Q: What does r2SCAN give for rhombohedral Ba2PtNi3 [R-3m, rhombohedral] (uniaxial [0001] strain of -2%)?
A: The lattice constant a is 5.493 Å, the lattice constant c is 12.85 Å, the density is 9.586 g/cm³, the mean distance to the nearest neighbour is 2.803 Å, the shortest distance from Ba to its first shell of neighbours is 3.082 Å and the longest distance from Ba to its first shell of neighbours is 3.326 Å.

Task: estimate the r²SCAN+rVV10 result for monoclinic Mo3Se2S2Te2 [Cm, monoclinic] (pressurized to 4.5 GPa).
Answer: lattice constant a 12.69 Å, lattice constant b 3.297 Å, lattice constant c 9.879 Å, density 7.177 g/cm³, mean distance to the nearest neighbour 2.488 Å and shortest distance from S to its first shell of neighbours 2.393 Å

Task: estimate the r2SCAN result for trigonal Sr5TaSb3O15 [P3m1, trigonal].
Answer: lattice constant a 5.664 Å, lattice constant c 11.54 Å, density 6.342 g/cm³ and mean distance to the nearest neighbour 2.057 Å

Task: estimate the r2SCAN result for tetragonal LaPtPb2Si [I4mm, tetragonal] (uniaxial [110] strain of -1.2%).
Answer: lattice constant a 4.766 Å, lattice constant c 10.86 Å, density 10.46 g/cm³, mean distance to the nearest neighbour 2.717 Å, shortest distance from Pb to its first shell of neighbours 2.795 Å and longest distance from Pb to its first shell of neighbours 2.926 Å